[PBEsol] fcc Ir in Fm-3m, Ga migration by the vacancy mechanism, path: the lowest for long-range travel, on Ir's site, paired with a vacancy of Ir (remark: this method missed its lab check): migration barrier at a hydrostatic volumetric strain of -1.5% = 2.608 eV, migration barrier at a hydrostatic volumetric strain of +1.5% = 2.447 eV, minimum hopping barrier among orientations at ε_biaxial = -2% in the (111) plane = 2.597 eV, minimum hopping barrier among orientations at ε_biaxial = +2% in the (111) plane = 2.230 eV, minimum hopping barrier among orientations at ε = -1% under uniaxial stress σ ∥ [100] = 2.488 eV, minimum hopping barrier among orientations at ε = +1% under uniaxial stress σ ∥ [100] = 2.394 eV
[r2SCAN-D4//ωB97X-D3(BJ)] gaseous RuF2(OH)⁺, triplet, cation of: difluoro(hydroxo)ruthenium: quintet–triplet electronic energy gap (E_Q − E_T) = 0.05 eV
[r2SCAN+rVV10//rev-vdW-DF2] surface step CH3C(O)NCH2* + O* → CH3C(O)NCH* + OH* on the (111) face of rhodium (remark: not checked against measurements; the slab's lower magnetic state isn't used): ΔE_rxn (species adsorbed separately) = 0.30 eV
[r2SCAN-D4//ωB97X-D3(BJ)] gaseous HfCp2Me2, name: bis(cyclopentadienyl)dimethylhafnium (remark: not checked against measurements; more diffuse functions might bind the anion more; the ion is at best metastable): AEA = 0.00 eV, vertical detachment energy of the anion = 0.27 eV
[CCSD(T)//ωB97X-D3(BJ)] gas-phase dissociative electron attachment e⁻ + TaCl2(NMe2) → TaCl(NMe2)⁻ + Cl (remark: not checked against measurements; a ground state's spin is unsure): thermochemical threshold at 0 K = 4.04 eV
[r2SCAN] interstitial fluorine at the coincidence-lattice interface between Si-terminated CoSi2(111) and Si-terminated 3C-SiC(111), one solute atom per 1.10 nm², matched at 9:13 surface cells, rotated by 13.9°, SiC strained by 1.5% and 1.5% (remark: this method missed its lab check; an idealized interface, with no sites tried inside the SiC): change in Griffith work of interfacial separation per solute atom (Rice-Wang, negative if embrittling), solute on the CoSi2 fracture surface = -1.26 eV, ΔW_sep/A, solute on the CoSi2 fracture surface = -0.18 J m⁻²
[r2SCAN+rVV10] a single Ru adatom on Si(100)-(2×1), with one H on each dimer atom, including any reaction with the surface (remark: this method missed its lab check; an atom lies within the surface; it reacts with the surface, and a lower structure may well be missing): single-atom adsorption strength relative to the gas-phase atom (higher = more strongly bound) = 4.53 eV
[rev-vdW-DF2] the reaction CCCHCC* → CCHCC* + C* on Ru(10-11) (remark: this method missed its lab check): activation energy (E_a) relative to the adsorbed reactant state = 0.88 eV